First-principles data

DFT (PBE) gives a sheet of 3R-WS2 (2-layer slab) (remark: doubtful) an electron affinity of 3.66 eV.
DFT (PBE) gives the (100) face of GaAl2SbAs2 (I-4m2, tetragonal) (8.4 Å thick film) an electron affinity of 4.05 eV.
Experimentally, AlAs (F-43m) has an electron affinity of 3.5 eV (300 K). RPBE gives the (110) surface of zinc-blende AlAs (F-43m) (10.0 Å film) an electron affinity of 4.47 eV.
DFT (PBEsol) gives the (100) face of Cu2GaBS4 (I-4, tetragonal) (12.7 Å thick film) an electron affinity of 4.33 eV.
r2SCAN meta-GGA predicts that a sheet of ScCl3 has an electron affinity of 4.18 eV.
PBE0@PBE gives the (100) face of KLiZnS2 (I-4m2, tetragonal) (3.9 Å thick film) an electron affinity of 1.55 eV.
r2SCAN meta-GGA gives a sheet of AlIn2Se2S (remark: doubtful) an electron affinity of 3.86 eV.
DFT (PBEsol) predicts that the (11-20) face of Cd2SeTe (P3m1, trigonal) (4.5 Å thick film) has an electron affinity of 3.61 eV.
rVV10 gives a sheet of AuHO2 (Pmn21, orthorhombic) (3-layer slab) (remark: doubtful) an electron affinity of 5.57 eV.
DFT-LDA predicts that a sheet of InGa3S4 (remark: doubtful) has an electron affinity of 4.36 eV.
Experiment gives SiC (4H, P63mc) an electron affinity of 3.2 eV. r2SCAN+rVV10 predicts that the (10-10) face of SiC (P63/mmc, hexagonal) (5.0 Å thick film) has an electron affinity of 5.74 eV.
DFT (PBE) gives the (11-20) surface of ZnSiN2 (P3m1) (4.6 Å film) an electron affinity of 4.45 eV.
DFT (PBE) gives the (110) face of B2 CsBr (12.0 Å thick film) an electron affinity of 1.21 eV.
DFT (PBE) gives a (11-20) film of CdZn3S4 (around 8 Å in thickness, indices relative to the ordered structure's axes) an electron affinity of 3.91 eV.
DFT (PBEsol) predicts that the (11-20) face of MgCdZn2S4 (P3m1, trigonal) (3.9 Å thick film) has an electron affinity of 3.42 eV.
When MgO (Fm-3m) is measured, the electron affinity is 1 eV. r2SCAN+rVV10 predicts that the (110) surface of MgO (Fm-3m) (11.9 Å film) has an electron affinity of 2.20 eV.
PW91+SOC predicts that the (110) face of zinc blende SiGe (11.8 Å film with H-terminated surfaces) has an electron affinity of 3.54 eV.
HSE06 hybrid DFT gives a sheet of CdCl2-type MgCl2 (3-layer slab) an electron affinity of 1.80 eV.
DFT (PBE) gives a sheet of MgIn2Se4 (R-3m, rhombohedral) (2-layer slab) an electron affinity of 4.65 eV.
DFT-LDA predicts that the (0001) face of beta-Ge3N4 (P63/m, hexagonal) (7.7 Å thick film) has an electron affinity of 5.30 eV.
DFT-LDA predicts that a sheet of InBr (Cmcm, orthorhombic) (3-layer slab) has an electron affinity of 3.54 eV.
DFT (PBE) predicts that the (010) face of MgZn3O4 (Cm, monoclinic) (8.2 Å thick film) has an electron affinity of 4.21 eV.
DFT-LDA predicts that a (110) film of BP (ca. 11 Å thick) has an electron affinity of 5.58 eV.
DFT-LDA gives the (100) face of Bi2O2S (I4/mmm, tetragonal) (3.8 Å thick film) an electron affinity of 3.84 eV.